{"formula": "AlB5Sb6", "sg": "Pm", "xc": "vdW-DF-C09", "volume per atom [Å3/atom]": 20.2}
{"formula": "AlBP2", "sg": "P-3m1", "xc": "PBE+D3(BJ)", "volume per atom [Å3/atom]": 15.0}
{"formula": "ordered Hf0.5Zr0.5N", "sg": "P4/mmm", "case": "-1.5% uniaxial strain parallel to [110]", "xc": "SevenNet-l3i5 (machine-learned potential)", "volume per atom [Å3/atom]": 11.9}
{"formula": "ordered PbS0.9Se0.1", "sg": "C2/m", "xc": "r²SCAN", "volume per atom [Å3/atom]": 26.9}